DFT results

ZnS [F-43m], cleavage on the (110) plane, cut between atomic planes 1.91 Å apart, with Zn and S outermost on both sides
functional: DFT-r2SCAN
remark: on a k-mesh that may miss the band edges
calculated energy gap Eg with the separation across the cleavage plane rigidly increased by 1.05 Å: 2.29 eV
calculated energy gap Eg with the separation across the cleavage plane rigidly increased by 1.4 Å: 2.17 eV
calculated energy gap Eg with the separation across the cleavage plane rigidly increased by 1.9 Å: 2.08 eV
calculated energy gap Eg with the separation across the cleavage plane rigidly increased by 2.6 Å: 2.04 eV
calculated energy gap Eg with the separation across the cleavage plane rigidly increased by 3.6 Å: 2.08 eV

Σ77 (8-23)[11-2] symmetric tilt grain boundary in diamond-cubic Si
functional: DFT-HSE06
remark: from thin grains and few k-points, so it can be tenths of an eV off
calculated band gap Eg: 1.58 eV
energy of the highest occupied state relative to the bulk valence-band top: -0.13 eV
lowest empty level relative to the bottom of the bulk conduction band: 0.31 eV

lithium metaniobate (LiNbO3) [R3c], LiNbO3-type, uniaxial strain perpendicular to (11-20), lateral lattice parameters fixed
functional: DFT-r2SCAN
remark: on a coarse k-mesh that may miss the band edges
band gap at the r2SCAN maximum stress: 3.77 eV

(101) twin domain boundary in β-Ga2O3
functional: DFT-HSE06
remark: from thin grains and few k-points, so it can be tenths of an eV off
calculated band gap Eg: 4.04 eV
energy of the highest occupied state relative to the bulk valence-band top: 0.08 eV
lowest empty level relative to the bottom of the bulk conduction band: -0.07 eV